Computed values

LaRh3B2 (space group P6/mmm)
functional: DFT-PBE
energy above competing phases: 14 meV/atom

Ca3In2O6 (space group C2/m)
functional: DFT (r2SCAN)
theoretical band gap: 3.32 eV

ScZrPt (space group Fmmm)
functional: DFT (r2SCAN)
largest atomic moment: 0.26 μB
magnetisation: 0.03 T
size of the spin polarisation at Fermi level: 4 %
lead of parallel spins over the best other order: -11 meV per magnetic atom

AlSb (dopant: Zn, doping density: 10^19/cm³, growth: 800 °C at anion share 0.5)
functional: HSE (33% exact exchange) defect energies in mass action
log10 of the holes per cm³: 19.00
log10 of the solubility per cm³: 20.04
supersaturation: -0.464 eV

Ba4ZnO2N2(110) slab (space group I4/mmm)
functional: DD-RSH-CAM, with the vacuum from r2SCAN+rVV10
ionisation energy by DD-RSH-CAM: 3.15 eV
electron affinity by DD-RSH-CAM: 1.22 eV

FeB-type YPt (space group Pnma), (100) surface
functional: r2SCAN+rVV10
work function: 2.59 eV

gate stack of 2 nm HfO2 on 1.6 nm SiO2 with isolated Zr dopants in the HfO2 and an interface dipole of +0.3 V
functional: HSE06 trap levels in a Markov noise model with charge-sheet steps
log10 of the telegraph noise in µV: 1.90

Ga2SbP (space group I-42d)
functional: the study of doping limits (r2SCAN+rVV10, against HSE06's band edges)
p-type doping limit above the valence-band top: -0.86 eV
n-type doping limit below the conduction-band bottom: 0.11 eV